First-principles data

formula, space group, case, functional, remark, result
trigonal InGeS₃, P3̄1m, "two-dimensional (2D) nanosheet, 4 layers", r2SCAN+D3(BJ)-ATM, -, electron affinity 4.76 eV
MgMnPd6, I4mm, -, hybrid DFT (HSE06), -, density of electronic states g(E) within roughly 0.4 eV on either side of the Fermi level 0.435 states/eV per atom; spin polarization ratio near the Fermi energy -40.41 %; maximum local spin moment 4.470 μB
Y7Co2Te2, Imm2, "S substituting for Te (8-fold site), 1 in 6", DFT (LDA), -, density of electronic states g(E) within roughly 0.4 eV on either side of the Fermi level 0.925 states/eV per atom
tetragonal LiAgAlGaS₄, I4̄, -, AK13, -, me* 1.53 m₀
modified-fluorite ruthenia, -, "Sc-on-Ru substitution, 1 in 8", DFT (r2SCAN), -, lattice constant a 4.874 Å; avg. dopant–NN distance (6 neighbors) 2.104 Å; volumetric strain based on volume per atom 2.200 %
HfTeSe4, C2/m, "sheet, 3 layers", HSE03+SOC, doubtful, me* 0.15 m₀
SrRh2Ga2, P4/nmm, "(100) surface, 4.3 Å film", hybrid DFT (HSE06), doubtful, density of electronic states g(E) within roughly 0.2 eV on either side of the Fermi level 0.207 states/eV per atom
Cu4TlS3, P4/mmm, "neutral S vacancy (8-fold site), 32-atom cell", DFT (PBEsol), -, density of electronic states g(E) within roughly 0.4 eV on either side of the Fermi level 0.576 states/eV per atom
LaScAl2, P4/mmm, "(110) surface, 12.5 Å film", MGGAC, -, density of electronic states g(E) within roughly 0.2 eV on either side of the Fermi level 0.605 states/eV per atom
Pb7S5Se2, R-3m, -, hybrid DFT (HSE06), -, calculated max. energy gap near EF 0.811 eV; calculated E_gap (HOMO-LUMO) 0.811 eV
SnSiTe3, P-1, "As substituting for Te (site 2 of 3), 1 in 18", DFT (PBEsol), doubtful, substitutional energy 0.83 eV
Cs2TlVSe4, I-42m, "(100) surface, 8.4 Å film", hybrid DFT (HSE06), -, calculated min. direct gap 2.508 eV
monoclinic Sr₄YPt₄, C2/m, -, DFT (PBEsol), -, calculated band-gap energy 0.00 eV
MoRu2Ni, P4/mmm, "Fe substituting for Ru, 1 in 16", DFT (r2SCAN), -, lattice constant a 3.799 Å; unit-cell parameter c 3.651 Å; avg. dopant–NN distance (12 neighbors) 2.646 Å; volumetric strain based on volume per atom -0.353 %
Zn5S3Se2, Imm2, "(100) surface, 7.7 Å film", hybrid DFT (HSE06), -, calculated band-gap energy 3.37 eV
tetragonal LuCo₂Ge₂, I4/mmm, -, hybrid DFT (HSE06), doubtful: it includes the strain energy of another functional's geometry, enthalpy of formation -0.42 eV atom⁻¹
orthorhombic CrGe₂, Pnma, -, PBEsol+DMFT, -, calculated band-gap energy 0.00 eV
hexagonal YCoGa, P6̄2m, "(101̄0) slab, 11.9 Å film", SOGGA, -, calculated band-gap energy 0.00 eV
cubic GdV₄Mn₃O₁₂, Im3̄, "Ni-on-Mn substitution, 1 in 6", DFT (r2SCAN), -, density of electronic states g(E) within roughly 0.4 eV on either side of the Fermi level 0.363 states/eV per atom; spin polarization ratio near the Fermi energy 93.60 %; total spin magnetic moment of the cell 49 μB; maximum local spin moment 7.005 μB
tetragonal GaAl₂BN₄, I4̄, -, r2SCAN+D3(BJ)-ATM, -, V/N 9.3 Å³/atom
monoclinic Fe₂Pt₄Ni₃, C2/m, "neutral Fe-on-Ni antisite defect (next to 4 Fe and 8 Pt), 36-atom cell", DFT (r2SCAN), -, density of electronic states g(E) within roughly 0.4 eV on either side of the Fermi level 0.741 states/eV per atom; spin polarization ratio near the Fermi energy -60.17 %; total spin magnetic moment of the cell 43.49 μB; maximum local spin moment 3.379 μB
orthorhombic Ga₂MnWO₈, Cmmm, -, DFT (r2SCAN), -, maximum local spin moment 2.602 μB
monoclinic BaSr₂Zn, C2/m, "neutral vacant Ba site, 32-atom cell", DFT (r2SCAN), -, average outward relaxation of the first-neighbor shell around the defect -0.027 Å; largest host-atom relaxation distance 0.698 Å
rock-salt InP, Fm-3m, "Y substituting for In, 1 in 16", HSE12, -, density of electronic states g(E) within roughly 0.4 eV on either side of the Fermi level 0.351 states/eV per atom